Calculated properties

MACE-MPA-0+D3(BJ) (machine-learned potential) run on BeCd2O3 in Imm2, -0.8% biaxial strain in the (001) plane finished: total energy per atom referenced to zero strain = 0.579 meV atom⁻¹, mean biaxial stress (tension positive) = -0.942 GPa
PET-OMat-S (machine-learned potential) run on rhombohedral TiBaO3 in R3m, +1% biaxial strain in the (10-10) plane finished: total energy per atom referenced to zero strain = 0.884 meV atom⁻¹, mean biaxial stress (tension positive) = 0.971 GPa
GFN1-xTB (tight binding) run on B2NP in P-4m2, +3% biaxial strain in the (110) plane finished: total energy per atom referenced to zero strain = 23.14 meV atom⁻¹, mean biaxial stress (tension positive) = 13.54 GPa
PBEsol run on Al3GaP2Sb2 in R3m, +2.4% shear strain between [11-20] and [1-100] finished: total energy per atom referenced to zero strain = 1.210 meV atom⁻¹, τ = 0.762 GPa
rev-vdW-DF2 run on As2Se3 in R-3m, +3.6% biaxial strain in the (0001) plane finished: total energy per atom referenced to zero strain = 18.66 meV atom⁻¹, mean biaxial stress (tension positive) = 3.459 GPa
MACE-MPA-0 (machine-learned potential) run on MgGa2HfO6 in R3, +1.2% uniaxial strain along [11-20] finished: total energy per atom referenced to zero strain = 0.981 meV atom⁻¹, uniaxial stress (+ tensile, − compressive) = 2.428 GPa
GFN1-xTB (tight binding) run on wurtzite InAs in P63mc, +0.8% uniaxial strain along [0001] finished: total energy per atom referenced to zero strain = 0.371 meV atom⁻¹, uniaxial stress (+ tensile, − compressive) = 0.531 GPa
r²SCAN run on chalcopyrite MgSiN2, +2% biaxial strain in the (001) plane finished: total energy per atom referenced to zero strain = 4.320 meV atom⁻¹, mean biaxial stress (tension positive) = 3.424 GPa
rev-vdW-DF2 run on Pt2SeS in Fmmm, -0.75% uniaxial strain along [100] finished: total energy per atom referenced to zero strain = 0.401 meV atom⁻¹, uniaxial stress (+ tensile, − compressive) = -0.861 GPa
r2SCAN+SOC run on Al2In2SbAs3 in P-4m2, +1.5% uniaxial strain along [001] finished: total energy per atom referenced to zero strain = 1.095 meV atom⁻¹, uniaxial stress (+ tensile, − compressive) = 0.885 GPa
rVV10 run on Sn2PtS3Se3 in P3m1, +2.4% uniaxial strain along [0001] finished: total energy per atom referenced to zero strain = 0.955 meV atom⁻¹, uniaxial stress (+ tensile, − compressive) = 0.555 GPa
r²SCAN run on TiGeO4 in I-4m2, -2.4% biaxial strain in the (110) plane finished: total energy per atom referenced to zero strain = 11.18 meV atom⁻¹, mean biaxial stress (tension positive) = -6.890 GPa
PBEsol run on zinc-blende CdTe in F-43m, +4.5% uniaxial strain along [110], other dimensions held finished: total energy per atom referenced to zero strain = 13.09 meV atom⁻¹, uniaxial stress (+ tensile, − compressive) = 2.645 GPa
PBEsol run on GaAlP2 in P-4m2, +1.5% uniaxial strain along [100] finished: total energy per atom referenced to zero strain = 1.752 meV atom⁻¹, uniaxial stress (+ tensile, − compressive) = 1.894 GPa
GFN1-xTB (tight binding) run on AlGa3As3Sb in R3m, +1.2% shear strain between [0001] and [1-100] finished: total energy per atom referenced to zero strain = -0.530 meV atom⁻¹, τ = -0.017 GPa
LDA run on NaBC in P6_3/mmc, +1.5% biaxial strain in the (0001) plane finished: total energy per atom referenced to zero strain = 7.447 meV atom⁻¹, mean biaxial stress (tension positive) = 8.453 GPa
PET-MAD-S 1.6+D3(BJ) (machine-learned potential) run on AsSeCl in P3m1, +1.5% biaxial strain in the (0001) plane finished: total energy per atom referenced to zero strain = 3.133 meV atom⁻¹, mean biaxial stress (tension positive) = 1.360 GPa
MS0 run on rhombohedral KNbO3 in R3m, +2.4% biaxial strain in the (11-20) plane finished: total energy per atom referenced to zero strain = 9.024 meV atom⁻¹, mean biaxial stress (tension positive) = 4.628 GPa
LDA run on Sn3GeS2Se6 in P3m1, +1.6% biaxial strain in the (0001) plane, other dimensions held finished: total energy per atom referenced to zero strain = 5.649 meV atom⁻¹, mean biaxial stress (tension positive) = 2.342 GPa
r²SCAN run on RuPSe in P2_1/c, +1.5% biaxial strain in the (001) plane finished: total energy per atom referenced to zero strain = 8.952 meV atom⁻¹, mean biaxial stress (tension positive) = 5.653 GPa
AM05 run on layered hexagonal MoMgN2, +1% uniaxial strain along [0001] finished: total energy per atom referenced to zero strain = 1.401 meV atom⁻¹, uniaxial stress (+ tensile, − compressive) = 5.066 GPa
PBEsol run on InSb2Te in P-1, -0.5% biaxial strain in the (010) plane finished: total energy per atom referenced to zero strain = 0.438 meV atom⁻¹, mean biaxial stress (tension positive) = -0.472 GPa
PET-MAD-S 1.6 (machine-learned potential) run on In2Si2O7 in C2/m, -2% uniaxial strain along [001] finished: total energy per atom referenced to zero strain = 2.201 meV atom⁻¹, uniaxial stress (+ tensile, − compressive) = -2.880 GPa
LDA run on Mo3S3Se2Te in P3m1, +0.8% uniaxial strain along [1-100] finished: total energy per atom referenced to zero strain = 0.666 meV atom⁻¹, uniaxial stress (+ tensile, − compressive) = 1.386 GPa
r²SCAN run on Li2SrSiTe4 in I-42m, +2.4% biaxial strain in the (001) plane finished: total energy per atom referenced to zero strain = 4.935 meV atom⁻¹, mean biaxial stress (tension positive) = 1.070 GPa
PET-OMAD-S+D3(BJ) (machine-learned potential) run on orthorhombic tridymite (SiO2) in C222_1, +1.6% uniaxial strain along [100], other dimensions held finished: total energy per atom referenced to zero strain = 0.670 meV atom⁻¹, uniaxial stress (+ tensile, − compressive) = 0.940 GPa
MS0 run on AlGaPSb in Pmm2, +1% biaxial strain in the (010) plane finished: total energy per atom referenced to zero strain = 3.278 meV atom⁻¹, mean biaxial stress (tension positive) = 1.589 GPa
r2SCAN+D3(BJ) run on MoW3S3Se5 in P3m1, -1% biaxial strain in the (0001) plane finished: total energy per atom referenced to zero strain = 3.259 meV atom⁻¹, mean biaxial stress (tension positive) = -2.721 GPa
LAK run on LiCa2PSe in P4/mmm, -3% biaxial strain in the (001) plane finished: total energy per atom referenced to zero strain = 22.59 meV atom⁻¹, mean biaxial stress (tension positive) = -4.654 GPa
PBEsol run on Ga4In2NP4As in P1, -0.5% biaxial strain in the (100) plane finished: total energy per atom referenced to zero strain = 0.474 meV atom⁻¹, mean biaxial stress (tension positive) = -0.750 GPa
r²SCAN run on In2Bi2S5O in P1, -1.5% biaxial strain in the (010) plane finished: total energy per atom referenced to zero strain = 3.160 meV atom⁻¹, mean biaxial stress (tension positive) = -1.452 GPa
vdW-DF-cx run on AlInN2 in I-42d, -0.5% uniaxial strain along [001] finished: total energy per atom referenced to zero strain = 0.108 meV atom⁻¹, uniaxial stress (+ tensile, − compressive) = -0.540 GPa